crystal & symmetry & system & functional & isotropic component of the boron-11 hyperfine interaction [MHz] & A$_{dip}$(¹¹B) (A∥ = A$_{iso}$ + 2A_dip) [MHz] & boron-11 quadrupole coupling constant (QCC) [MHz] & spin density integrated over the atom's Voronoi cell [electrons] \\
\hline
h-BN & P63/mmc & Mg on B's site, at the measured lattice, charge +1, spin 1, about C3v symmetry, nucleus: B with 3 N at 1.44 Å, 3.75 Å from the atom with the most spin, mean of 6 alike & DD-PBE0 on HSE06 geometries & 1.43 & 0.48 & 3.75 & 0.003 \\